First-principles data

Q: What does Tsu-Esaki tunnelling with the PBEsol/HSE06 barrier and PBEsol band mass give for the MOS structure with WC gate, 2.4 nm HfO<sub>2</sub> dielectric and 0.7 nm SiO<sub>2</sub> interlayer (1 Sc in the capping plane, 3 N in the O plane)?
A: The log10(J<sub>G</sub>) is -6.91 A/cm².

Task: estimate the Tsu-Esaki tunnelling with the PBEsol/HSE06 barrier and PBEsol band mass result for TiN on 2.75 nm HfO2 and 0.4 nm SiO2, cap plane with 2 Sc, oxygen plane with 3 vacant, contact plane with 4 vacant, second plane with 1 O.
Answer: log10(J<sub>G</sub>) -8.33 A/cm²